Simulation summary

formula, case, method, remark, Cl height above the topmost atoms of the clean surface [angstrom], distance from the chlorine atom to its nearest silicon neighbor [angstrom], distance from the chlorine atom to its nearest scandium neighbor [angstrom], Bader charge on Cl [e]
saddle point for Cl migration into the Sc-terminated (010) surface of ScSi, "axes c < a < b, 1.7 Cl atoms/nm², between its most stable site on the surface and that 2.15 to 4.3 Å deep", rev-vdW-DF2, the saddle leads to a state with a displaced host atom, -0.65, 2.49, 2.57, -0.94